Calculated properties

Q: What does DFT (r2SCAN) give for BeZnSn2As4 (space group I-4)?
A: The B0 is 65 GPa.

Q: What does hybrid DFT (HSE06) give for Ca2AlSiAs (space group P63/mmc)?
A: The net spin moment is 0.0 Bohr magnetons per atom.

Task: estimate the r²SCAN+U result for VNi6O8 (space group #225).
Answer: mean atomic volume 10 Å³ per atom

Task: estimate the DFT (r2SCAN) result for a (103)-oriented surface of Bi2YLi (space group #129).
Answer: E_vac − EF 4.1 eV

Q: What does r²SCAN+rVV10 give for LiGa6Si (space group Imm2)?
A: The B0 is 57 GPa.

Q: What does DFT-PBEsol give for ZnTc16Zr4Sc3 (space group #156)?
A: The shear modulus is 44 GPa and the E-modulus is 124 GPa.

Q: What does DD-RSH-CAM with spin-orbit coupling give for chalcopyrite CuBSe2 (space group I-42d)?
A: The calculated E_gap is 2.6 eV.

Q: What does DFT (r2SCAN) give for Ge4SbPTe4 (space group #160)?
A: The formation energy from the elements is 0.0 eV atom⁻¹.

Task: estimate the DFT (r2SCAN) result for Sn3NiCa (space group #107).
Answer: D_calc 6.37 g/cm^3, energy relative to competing phases 55 meV/atom, atomisation energy per atom 3.66 eV atom⁻¹ and total density of states (TDOS) at EF 0.32 per eV per atom

Q: What does an independent-particle absorption spectrum (r²SCAN, shifted to HSE06's gap) give for In2GaAsS3 (space group P3m1)?
A: The calculated absorption onset offset E_onset − Eg is 0.32 eV, the birefringence at 589 nm is 0.223 and the n at 589 nm is 3.03.

Task: estimate the DFT (r2SCAN) result for ZnSc2C2 (space group #139).
Answer: net spin moment 0.0 Bohr magnetons per atom

Q: What does hybrid DFT (HSE06) give for GaKSi7Te12 (space group #1)?
A: The net spin moment is 0.0 Bohr magnetons per atom.

Task: estimate the DFT-PBEsol result for Ti5Li2N6 (space group #166).
Answer: formation energy from the elements -1.6 eV atom⁻¹

Q: What does r²SCAN+rVV10 give for VMg3Se4 (space group #221) (temperature: 300)?
A: The proportion of heat-carrying phonon scattering due to four-phonon interactions in an r2SCAN BTE calculation at 300 K is 12.0 % and the phonon MFP at 50% of cumulative κL at 300 K from the Boltzmann transport equation with r2SCAN is 209.6 nm.

Task: estimate the vdW-DF3-opt2 result for SnPb2As2 (space group #166).
Answer: formation energy from the elements 0.0 eV atom⁻¹

Q: What does hybrid DFT (HSE06) give for MgHgSn2As4 (space group I-4)?
A: The calculated E_gap is 0.5 eV.